First-principles data

Formula	System	Theory	Remark	Result
a-Si3N4 with an areal density of 4.3 per nm² for NH2 and 4.3 per nm² for NH	reaction N-H* + HfCp(NMe2)3 → N-Hf(C5H5)(NMe2)2* + HNMe2 (HfCp(NMe2)3 = (cyclopentadienyl)tris(dimethylamido)hafnium) at a full inhibitor layer of acetylacetone (enol) (bound by Hacac + NH2* → C5H7O2* + NH3; 3.4 per nm²), less one molecule per cell,, 1.16 nm² supercell, gas pressure 10 Pa	transition-state theory on rev-vdW-DF2//r²SCAN+rVV10	not checked against measurements; from a constrained structure, not a true saddle; its edge-sharing tetrahedra may be unusually reactive; one patch of a glass that a learned potential made; the slab has a lower form; with estimated vibrations	activation energy for reaction out of the adsorbed state from the Arrhenius equation at 250 °C 2.26 eV; log10 of the rate constant from the adsorbed state in s⁻¹ at 250 °C -10.8; log10 of the reactive uptake coefficient at 250 °C -23.5
methyl-terminated amorphous SiO2 with residual OH (2.8 Si-CH3 and 1.4 OH per nm²), a model of SiOCH	reaction [C4H11NSi]H* + RuO4 → [C4H11NSi]ORuO2(OH)* at a full inhibitor layer of bis(dimethylamino)dimethylsilane (bound by SiMe2(NMe2)2 + H* → SiC4H12N* + C2H7N; 0.7 per nm²), 1.45 nm² supercell, gas pressure 10 Pa	transition-state theory on HSE06-D3(BJ)//r²SCAN+rVV10	not checked against measurements; its electronic state is in doubt; one patch of a glass that a learned potential made; the slab may have a lower form; with estimated vibrations	activation energy for reaction out of the adsorbed state from the Arrhenius equation at 250 °C 0.10 eV; log10 of the rate constant from the adsorbed state in s⁻¹ at 250 °C 11.5; log10 of the rate constant of the reverse reaction in s⁻¹ at 250 °C -4.1; log10 of the site-normalised forward rate (s⁻¹) at 250 °C, reverse step neglected 3.8